First-principles data

DFT (r2SCAN) gives Sc4Pt2Ag [R-3m] a shear modulus G of 31.4 GPa, a modulus of elasticity of 85.9 GPa, a Poisson coefficient of 0.37, a density ρ of 8.03 g/cm³, a bulk modulus under hydrostatic loading of 109 GPa and a universal anisotropy of 0.41.
DFT (r2SCAN) gives ScMg2Pt9 [P4/mmm] a shear modulus G of 90.6 GPa, a modulus of elasticity of 238 GPa, a Poisson coefficient of 0.31, a density ρ of 16.7 g/cm³, a bulk modulus under hydrostatic loading of 210 GPa and a universal anisotropy of 0.42.
DFT (r2SCAN) predicts that CoRu3As8 [P2/m] has a shear modulus G of 114 GPa, a modulus of elasticity of 276 GPa, a Poisson coefficient of 0.21, a density ρ of 8.07 g/cm³, a bulk modulus under hydrostatic loading of 154 GPa and a universal anisotropy of 0.50.
r²SCAN+rVV10 gives C27H20Br2O3 [P1] a shear modulus G of 4.1 GPa, a modulus of elasticity of 11.1 GPa, a Poisson coefficient of 0.35, a density ρ of 1.68 g/cm³, a bulk modulus under hydrostatic loading of 12.0 GPa and a universal anisotropy of 2.1.
DFT (r2SCAN) predicts that FeRh4Zn2Si [P4/mmm] has a shear modulus G of 101 GPa, a modulus of elasticity of 262 GPa, a Poisson coefficient of 0.30, a density ρ of 9.99 g/cm³, a bulk modulus under hydrostatic loading of 221 GPa and a universal anisotropy of 0.06.
r²SCAN+rVV10 predicts that CuSnTe2 [P2/m] has a shear modulus G of 18.0 GPa, a modulus of elasticity of 47.3 GPa, a Poisson coefficient of 0.31, a density ρ of 6.45 g/cm³, a bulk modulus under hydrostatic loading of 40.4 GPa and a universal anisotropy of 0.49.
DFT (r2SCAN) gives Ca2Mg12Ga7 [P-3] a shear modulus G of 26.6 GPa, a modulus of elasticity of 66.8 GPa, a Poisson coefficient of 0.25, a density ρ of 3.22 g/cm³, a bulk modulus under hydrostatic loading of 42.0 GPa and a universal anisotropy of 2.6.
DFT (r2SCAN) predicts that CuBS2 [P21] has a shear modulus G of 30.3 GPa, a modulus of elasticity of 78.6 GPa, a Poisson coefficient of 0.30, a density ρ of 3.64 g/cm³, a bulk modulus under hydrostatic loading of 62.0 GPa and a universal anisotropy of 1.5.
DFT (r2SCAN) predicts that YSc2Pt [Cmcm] has a shear modulus G of 25.2 GPa, a modulus of elasticity of 67.8 GPa, a Poisson coefficient of 0.34, a density ρ of 6.50 g/cm³, a bulk modulus under hydrostatic loading of 71.4 GPa and a universal anisotropy of 0.28.
DFT (r2SCAN) gives FrP3O8 [P-3] a shear modulus G of 41.4 GPa, a modulus of elasticity of 98.1 GPa, a Poisson coefficient of 0.19, a density ρ of 4.32 g/cm³, a bulk modulus under hydrostatic loading of 48.8 GPa and a universal anisotropy of 1.3.
DFT (r2SCAN) gives ordered Zr0.5Ti0.5C [R-3m] a shear modulus G of 175 GPa, a modulus of elasticity of 423 GPa, a Poisson coefficient of 0.21, a density ρ of 5.83 g/cm³, a bulk modulus under hydrostatic loading of 241 GPa and a universal anisotropy of 0.00.
DFT (r2SCAN) gives Y3MgNi14 [R3m] a shear modulus G of 68.6 GPa, a modulus of elasticity of 179 GPa, a Poisson coefficient of 0.30, a density ρ of 7.63 g/cm³, a bulk modulus under hydrostatic loading of 152 GPa and a universal anisotropy of 0.17.
DFT (r2SCAN) predicts that CaLa2Pd4Ge3 [P-4m2] has a shear modulus G of 22.0 GPa, a modulus of elasticity of 61.0 GPa, a Poisson coefficient of 0.39, a density ρ of 7.68 g/cm³, a bulk modulus under hydrostatic loading of 90.9 GPa and a universal anisotropy of 0.44.
DFT (r2SCAN) predicts that Ca3AsN [Pnma] has a shear modulus G of 49.5 GPa, a modulus of elasticity of 119 GPa, a Poisson coefficient of 0.20, a density ρ of 3.26 g/cm³, a bulk modulus under hydrostatic loading of 65.3 GPa and a universal anisotropy of 0.02.
DFT (r2SCAN) gives ScPtZn2 [Fm-3m] a shear modulus G of 45.1 GPa, a modulus of elasticity of 122 GPa, a Poisson coefficient of 0.36, a density ρ of 10.1 g/cm³, a bulk modulus under hydrostatic loading of 141 GPa and a universal anisotropy of 10.
r²SCAN+rVV10 gives MgInAlTe4 [I-4] a shear modulus G of 16.2 GPa, a modulus of elasticity of 41.1 GPa, a Poisson coefficient of 0.27, a density ρ of 4.79 g/cm³, a bulk modulus under hydrostatic loading of 29.9 GPa and a universal anisotropy of 0.97.
DFT (r2SCAN) gives Ti2CP [P6_3/mmc] a shear modulus G of 126 GPa, a modulus of elasticity of 311 GPa, a Poisson coefficient of 0.23, a density ρ of 4.57 g/cm³, a bulk modulus under hydrostatic loading of 193 GPa and a universal anisotropy of 0.46.
DFT (r2SCAN) gives Sc3CoZn2 [P4/mmm] a shear modulus G of 52.0 GPa, a modulus of elasticity of 130 GPa, a Poisson coefficient of 0.25, a density ρ of 5.12 g/cm³, a bulk modulus under hydrostatic loading of 86.8 GPa and a universal anisotropy of 0.77.
DFT (r2SCAN) predicts that ScHfC [Pmmn] has a shear modulus G of 78.4 GPa, a modulus of elasticity of 192 GPa, a Poisson coefficient of 0.23, a density ρ of 7.71 g/cm³, a bulk modulus under hydrostatic loading of 113 GPa and a universal anisotropy of 1.2.
DFT (r2SCAN) predicts that PtAs [P-3m1] has a shear modulus G of 33.4 GPa, a modulus of elasticity of 92.5 GPa, a Poisson coefficient of 0.38, a density ρ of 11.6 g/cm³, a bulk modulus under hydrostatic loading of 131 GPa and a universal anisotropy of 1.3.
DFT (r2SCAN) predicts that Ca4GeP4 [P4_2/nmc] has a shear modulus G of 33.9 GPa, a modulus of elasticity of 85.1 GPa, a Poisson coefficient of 0.25, a density ρ of 2.78 g/cm³, a bulk modulus under hydrostatic loading of 57.2 GPa and a universal anisotropy of 0.20.
DFT (r2SCAN) gives GdCo9Si2 [I41/amd] a shear modulus G of 62.8 GPa, a modulus of elasticity of 167 GPa, a Poisson coefficient of 0.33, a density ρ of 8.39 g/cm³, a bulk modulus under hydrostatic loading of 153 GPa and a universal anisotropy of 0.36.
DFT (r2SCAN) predicts that Rh2ZnAl [Pmma] has a shear modulus G of 103 GPa, a modulus of elasticity of 264 GPa, a Poisson coefficient of 0.28, a density ρ of 9.37 g/cm³, a bulk modulus under hydrostatic loading of 205 GPa and a universal anisotropy of 0.16.
DFT (r2SCAN) predicts that La2ScRhO6 [P2_1/c] has a shear modulus G of 75.2 GPa, a modulus of elasticity of 198 GPa, a Poisson coefficient of 0.32, a density ρ of 6.76 g/cm³, a bulk modulus under hydrostatic loading of 179 GPa and a universal anisotropy of 0.57.